Simulation summary

a single O adatom on Ta(110) by r2SCAN+rVV10 -> d_min(adatom–Ta) at the lowest-energy adsorption site 2.03 angstrom, adatom z coordinate at its ground-state site, with the clean surface's topmost atom at z = 0 1.12 angstrom, Bader charge at the most stable site -1.27 e, absolute value of the Hirshfeld-projected spin moment on the adatom, most stable site 0.00 μB